formula, symmetry, system, method, remark, result
LaNi2P4, I4/mmm, -, DFT (r2SCAN), -, V/N 17 Å³/atom
CuPtSe2, P2/m, -, r2SCAN+rVV10, -, magnetization M 0.0 μB per atom
FeNi2Ge2, Cm, -, DFT (r2SCAN), -, density ρ 7.93 g/cc; energy above the convex hull of competing phases 60 meV per atom; atomisation energy per atom 4.50 eV/atom; Fermi-level density of states 0.47 per eV per atom
MoSbO5, R-3m, -, r2SCAN+rVV10, the magnetic order is undecided, magnetization M 0.0 μB per atom
MnTc2O6, P-31m, -, DFT (r2SCAN), -, formation enthalpy -1.8 eV/atom
Y2TiSnO6, R-3, -, r2SCAN+rVV10, -, formation enthalpy -3.2 eV/atom
MgCoTe3, P21, -, r2SCAN+rVV10, the magnetic order is undecided, magnetization M 0.2 μB per atom
WBeB, P63/mmc, -, DFT (r2SCAN), -, "orientationally averaged coefficient of linear thermal expansion αL at 300 K from fully quasiharmonic r²SCAN calculations 6.2 ppm/°C; absolute ratio of negative- to positive-Grüneisen mode contributions to thermal expansion at 300 K, calculated with r²SCAN 0.00 %"
antifluorite Li2Se, Fm-3m, -, DFT (r2SCAN), -, magnetization M 0.0 μB per atom
VRhGa2, Fm-3m, no spin, DFT (r2SCAN), -, V/N 14 Å³/atom
Mn5PtAs2, P4mm, -, r2SCAN+rVV10, -, V/N 15 Å³/atom
MgSnO, I4/mmm, -, r2SCAN+rVV10, -, density ρ 5.14 g/cc; energy above the convex hull of competing phases 284 meV per atom; atomisation energy per atom 4.44 eV/atom; Fermi-level density of states 0.17 per eV per atom
Ti2B2N, R-3m, -, DFT (r2SCAN), -, compression modulus 270 GPa
PdGa, Pm-3m, -, DFT (r2SCAN), -, magnetization M 0.0 μB per atom
Ta6C5, C2/m, -, DFT (r2SCAN), -, magnetization M 0.0 μB per atom
Li8TiP4, P42mc, -, an optimally tuned hybrid (PBE-based), -, theoretical difference between the minimum direct gap and the fundamental gap with the optimally tuned hybrid functional 0.00 eV; tuned percentage of short-range HF exchange 19.7 %; quadratic spread of the Wannier function used to tune the functional 3.16 Å²
AgCuFeO2ClF, P4/nmm, -, r2SCAN+U, -, magnetization M 0.0 μB per atom
BaBiSnF7, P21/c, -, DFT (r2SCAN), -, formation enthalpy -3.0 eV/atom
Mg2MnSnO6, P-1, -, r2SCAN+U+rVV10, the magnetic order is undecided, magnetization M 0.0 μB per atom
Mg13Cd3Zn2Ni3O21, Cm, -, r2SCAN+U, -, density ρ 5.21 g/cc; energy above the convex hull of competing phases 47 meV per atom
ZrFe2Co2Si2, Pnnm, -, DFT (r2SCAN), -, density ρ 6.85 g/cc; energy above the convex hull of competing phases 61 meV per atom; atomisation energy per atom 5.32 eV/atom; Fermi-level density of states 0.48 per eV per atom
Li7Fe4Co4As8, Pmm2, -, DFT (r2SCAN), -, formation enthalpy -0.4 eV/atom
Pb2ZrO5, P21/c, -, r2SCAN+rVV10, -, theoretical electronic band gap 1.8 eV
Li2Fe2Ru2O9, P-3c1, -, DFT (r2SCAN), -, density ρ 5.28 g/cc; energy above the convex hull of competing phases 20 meV per atom; atomisation energy per atom 4.91 eV/atom